Calculated properties

intermetallic Pr11Ni4In9 (space group No. 65) by r²SCAN => formation energy per atom -0.6 eV per atom
lithium tartrate (C4H4Li2O6) (space group No. 14) by r²SCAN+rVV10 => number of 1s electrons per hydrogen atom in filled states 0.5, centroid of the occupied H 1s PDOS (E_VBM = 0) -5.76 eV, number of 2p electrons per carbon atom in filled states 2.2, centroid of the occupied C 2p PDOS (E_VBM = 0) -5.67 eV, number of 2p electrons per oxygen atom in filled states 4.8, centroid of the occupied O 2p PDOS (E_VBM = 0) -3.27 eV
intermetallic YHf3Ru4 (space group No. 166) by r²SCAN => ε_2^inter(0.5 eV) 16, ε_2^inter(0.75 eV) 16, ε_2^inter(1 eV) 13, ε_2^inter(1.25 eV) 21, ε_2^inter(1.5 eV) 28, ε_2^inter(2 eV) 20
intermetallic Ba2GaAl7 (space group No. 115) by r²SCAN => number of 5p electrons per barium atom in filled states 5.9, centre of gravity of the occupied Ba 5p states with respect to the Fermi energy -13.65 eV, number of 4s electrons per gallium atom in filled states 1.2, centre of gravity of the occupied Ga 4s states with respect to the Fermi energy -6.32 eV, number of 4p electrons per gallium atom in filled states 2.3, centre of gravity of the occupied Ga 4p states with respect to the Fermi energy -3.09 eV
Rb2ZnSn (space group Cmcm) by r²SCAN => E above hull 0.0 meV per atom, E_coh per atom 1.79 eV per atom, density 3.73 g/cm3, ΔE_f with SOC -0.235 eV per atom
Cs2PdHg2H4 (space group I4/mmm) by r²SCAN => formation energy per atom -0.2 eV per atom
yttrium rhodium palladium germanide Y2RhPd3Ge4 (space group No. 115) by r²SCAN => CIE 1976 lightness 77, CIELAB a* (+ red, − green) 4, CIELAB yellow-blue coordinate b* 6, colour coordinate C* (CIELAB) 7
potassium indium plutonium chloride K2InPuCl6 (space group No. 14) by r²SCAN+U => volume 32 Å3/atom